Simulation summary

1. B1-phase Al<sub>0.75</sub>Sc<sub>0.25</sub>N with Gd occupying 8.33% of cation sites, stress-free, one quasi-random Al32Sc12Gd4N48 cell: r²SCAN (remark: the same calculation in r2SCAN+rVV10 missed its lab check) total energy relative to the wurtzite structure 264.0 meV per formula unit